At the r2SCAN meta-GGA level, the (110) face of Ba5Ga2Bi5 (C2/m) (thickness t = 4.5 Å) shows a surface energy γ of 0.54 J/m^2.
At the HISS level, a Sn atom occupying an In lattice site (site 7 of 7) in In7AsSb6 (Cm) (1 in every 21 substituted) shows a density of states N(E) averaged over approximately E_F ± 0.4 eV of 0.100 states/eV per atom.
According to r2SCAN meta-GGA, TlCoBiCl6 (P312) has a ΔH_f of -1.12 eV/atom.
According to M11, an In atom occupying a Pb lattice site (site 2 of 2) in LiTlPb2O6 (R3) (1 in every 8 substituted) (remark: doubtful: the run may have ended in a false, metastable or unconverged electronic or spin state) has a calculated largest energy gap near the Fermi level of 1.655 eV, a calculated energy separation between the highest filled and lowest empty states of 0.000 eV and a highest spin moment of any atom of 0.226 μ_B.
According to SevenNet-0 (machine-learned potential), the (010) face of CaPb2Te3 (Immm) (thickness t = 6.4 Å) has a surface energy γ of 0.14 J/m^2.
According to LDA+U, the (010) surface of Hf2Ni2AlSb (I-42d) (10.5 Å film) (remark: doubtful: it includes the strain energy of another functional's geometry) has a surface energy γ of 2.17 J/m^2.
According to HSE06 hybrid DFT, a neutral Sn vacancy (site 4 of 8) in Sn8Ge7Si (P3m1) (48-atom cell, from the pure elements) (remark: doubtful: it includes the strain energy of another functional's geometry) has a defect formation energy of 1.28 eV.
At the DFT (PBEsol) level, CaCuZnAl (R3m) shows a Debye temperature from elastic wave velocities of 355.7 K.
At the BEEF-vdW level, the (100) face of Ni4Au3 (I4/mmm) (thickness t = 6.9 Å) shows a work function Φ of 4.99 eV.
According to BEEF-vdW, Ba2SrLu2O5Te (I4/mmm) has a mixing energy relative to Sr3Lu2O5Te and Ba3Lu2O5Te in the P4/mmm structure of -14.90 meV/atom.
At the r2SCAN meta-GGA level, ScZnGaAl (Pmmm) shows a lattice parameter a of 4.018 Å, a b-axis length of 4.030 Å and a lattice parameter c of 4.092 Å.
According to TM, the (010) surface of TiW2NbO8 (Imm2) (3.4 Å film) has a work function Φ of 5.13 eV.